First-principles data

crystal  space group  system  theory  theoretical smallest direct gap [eV]  experiment
tetragonal rutile O2Sn  -  -  LDA  0.285  band gap 3.62 eV (rutile, 298 K)
Al2Ga2O8Si  C2/m, No. 12  +1.6% uniaxial strain along [100], other dimensions held  PBEsol  3.240  -